Calculated properties

formula & symmetry & case & method & remark & result \\
\hline
YSi$_2$TaO$_8$ & I-4m2 & - & LDA & - & formation energy -3.39 eV per atom \\
Fe$_6$CoPt & R-3m & - & PET-OMat-S (machine-learned potential) & without LO-TO splitting & highest zone-center phonon 260 cm⁻¹ \\
SrSc2NbO6 & R32 & - & PBEsol & - & density of states within about 0.2 eV of the Fermi level 0.490 states/eV per atom \\
TiMoN & Cmmm & - & PBEsol & doubtful: it includes the strain energy of another functional's geometry & formation energy -0.97 eV per atom \\
ordered Cd$_{0.5}$Zn$_{0.5}$Sn$_2$O$_5$ & Amm2 & (010) plane strained biaxially by -1% & r²SCAN & - & volume 13.5 Å³ per atom \\
NiPtRu$_2$ & Cmmm & keeping the Fe$_2$PtNi lattice & LDA & - & magnetic moment 0.00 μB per atom \\
Mn$_3$MgNa$_2$O$_8$ & R-3m & - & LDA & - & electron effective mass 1.39 electron masses \\
Ti$_2$SnSrO$_6$ & I-42m & - & PBE & - & formation energy -2.67 eV per atom \\